First-principles data

In7GaP6As2 (space group Pm), neutral In vacancy (site 7 of 7), 32-atom cell, from the pure elements by MS0 (remark: doubtful: it includes the strain energy of another functional's geometry) -> defect formation energy 3.90 eV
trigonal CsNaPH (space group P3m1) by r²SCAN+D3(BJ) -> V/N 26.7 Å³ per atom
triclinic Hf3ZrTi2N6 (space group P1), neutral hafnium-site vacancy (V_{Hf}) (site 2 of 3), 36-atom cell, from the pure elements by GGA-PBEsol -> defect formation energy 2.54 eV
orthorhombic inverse perovskite Sr3SiO, (001) surface plane, 7.0 Å film by GGA-PBEsol -> E_surf 0.59 J/m^2
MgNi2P2 (space group I4/mmm), (100) surface, 7.6 Å film by HSE -> electron work function 4.47 eV
tetragonal Ni2AuCu (space group P4mm), (110) surface plane, 3.8 Å film by HSEsol (remark: doubtful: it includes the strain energy of another functional's geometry) -> E_surf 1.33 J/m^2
Ga3Al5As7Sb (space group Cm), neutral As vacancy (site 6 of 7), 32-atom cell by HSE (remark: doubtful) -> theoretical widest gap in the density of states around E_F 0.220 eV
tetragonal V3Fe2 (space group P4/mmm), (110) surface plane, 6.1 Å film by GGA-PBEsol -> E_surf 2.81 J/m^2
monoclinic HfTaSe2Te2 (space group P2/m), 2D sheet, 1 layer by r²SCAN+rVV10+SOC (remark: doubtful: it includes the strain energy of another functional's geometry) -> formation enthalpy -0.84 eV per atom
Y4Al5Zn (space group Amm2) by PET-MAD-S 1.6 (machine-learned potential) -> V/N 22.5 Å³ per atom
monoclinic Pd3Au4Cu (space group C2/m), (010) surface plane, 10.0 Å film by PET-MAD-S 1.6 (machine-learned potential) -> E_surf 1.36 J/m^2
tetragonal TaNb2Mo5 (space group I4/mmm), neutral molybdenum-site vacancy (V_{Mo}) (next to 2 Mo, 4 Nb and 2 Ta), 32-atom cell, from the pure elements by r²SCAN+D3(BJ)-ATM -> defect formation energy 3.61 eV